Simulation summary

We ran r2SCAN on the (111) facet of Ta$_{4}$GeB [P4/nbm] and found that its γ$_{surf}$ is 2.70 J/m^2. When the (401) facet of Fe$_{8}$Co$_{2}$Si [C2/m] is calculated with r2SCAN, the γ$_{surf}$ is 2.43 J/m^2. When the (101) facet of Ga$_{2}$SiTe [P$\bar{4}$m2] is calculated with r2SCAN+rVV10 (remark: may be polar), the γ$_{surf}$ is 0.91 J/m^2. When the (130) facet of Mg$_{3}$(AsO$_{4}$)$_{2}$ [Cmce] is calculated with r2SCAN+U, the γ$_{surf}$ is 0.99 J/m^2. When the (011) facet of KNaBi$_{2}$Ti$_{4}$O$_{12}$ [Amm2] is calculated with r2SCAN, the γ$_{surf}$ is 0.94 J/m^2. We ran r2SCAN on the (001) facet of Ba$_{4}$Ag$_{3}$In [Pmm2] and found that its γ$_{surf}$ is 0.32 J/m^2. When the (130) facet of Cr$_{2}$Si$_{2}$O$_{7}$ [C2/m] is calculated with r2SCAN, the γ$_{surf}$ is 1.33 J/m^2. When the (001) facet of Fe$_{2}$Al$_{3}$ [I4/mmm] is calculated with r2SCAN, the γ$_{surf}$ is 1.21 J/m^2. We ran PBEsol on the (111) facet of NaB$_{6}$ [Pm$\bar{3}$m] and found that its γ$_{surf}$ is 1.63 J/m^2. When the (0001) facet of La$_{8}$Te$_{2}$S$_{2}$I$_{5}$ [P$\bar{3}$m1] is calculated with r2SCAN+rVV10, the γ$_{surf}$ is 0.11 J/m^2. We ran PBEsol on the (01$\bar{1}$2) facet of Ti$_{3}$N$_{2}$ [R$\bar{3}$c] and found that its γ$_{surf}$ is 2.41 J/m^2. We ran r2SCAN+rVV10 on the (210) surface of MgGa2GeN4 [Pmn21] and found that its γ$_{surf}$ is 2.09 J/m^2.